Computed values

At the r2SCAN level, a (101) slab of CuIr$_4$ in I4/m, #87 (12.8 Å film) shows a work function of 4.88 eV. According to HSEsol, MgIn2 in Cm has a density of states within about 0.2 eV of the Fermi level of 0.382 states/eV per atom. According to SevenNet-0 (machine-learned potential), a (110) slab of xenotime-type AsHoO$_4$ (5.0 Å film) has a surface energy of 0.82 J/m². According to r2SCAN, Cu$_3$TiZn$_4$ in P4/mmm, #123 has a lattice constant a of 3.928 Å and a lattice constant c of 6.854 Å. At the PBEsol level, AlFe$_5$V$_4$ in P4/mmm, #123 shows a lowest optical phonon at the zone centre (negative if imaginary) of 81.97 cm⁻¹. At the r2SCAN level, a Fe dopant on a Co site (next to 6 Co, 2 Ge and 3 Si) in Co$_7$Ge$_3$Si in P3m1, #156 (1 in 21) (remark: doubtful: the cells may differ in a second way, such as a distortion that only some of them made, so their differences needn't come from the stated change) shows a density of states within about 0.4 eV of the Fermi level of 0.687 states/eV per atom and a spin polarisation near the Fermi level of -35.52 %. According to PBEsol, LaPtSi in Fdd2, #43 has a density of states within about 0.4 eV of the Fermi level of 0.679 states/eV per atom. At the r2SCAN level, the (001) surface of VOF in P41212 (4.6 Å film) shows an electron affinity of 3.42 eV. At the BEEF-vdW level, a (001) slab of H$_4$K$_2$Mg in I4/mmm, #139 (13.4 Å film) shows an ionization energy of 3.90 eV. At the PBEsol level, an Al dopant on a Fe site (15-fold site) in Fe$_5$Si$_3$ in P6$_3$/mcm, #193 (1 in 20) (remark: doubtful) shows a net spin moment of the cell of 24.96 μB. At the PBEsol level, a Be dopant on a Sn site in ilmenite-type O$_3$SnZn in R-3, #148 (1 in 8) shows a net spin moment of the cell of 2 μB and a largest spin moment on one atom of 0.257 μB. According to LDA, a (100) slab of Bi$_3$La in I4/mmm, #139 (7.1 Å film) has a work function of 4.11 eV. At the r²SCAN+SOC level, a (0001) slab of Mo$_2$Ti$_3$ in R-3m, #166 (9.1 Å film) shows a work function of 3.71 eV. At the r2SCAN level, a (11-20) slab of Pb$_2$S$_2$SnTe in P-3m1, #164 (8.5 Å film) shows a surface energy of 0.17 J/m². According to r²SCAN+SOC, a neutral Ti antisite on the Ir site in IrTi$_3$ in Immm, #71 (36-atom cell) has a density of states within about 0.4 eV of the Fermi level of 1.051 states/eV per atom. At the r2SCAN level, In substituting for Al in delafossite CuAlO2 in R-3m (1 in 13) shows a calculated widest gap near the Fermi level of 2.102 eV and a calculated gap between filled and empty levels of 2.102 eV.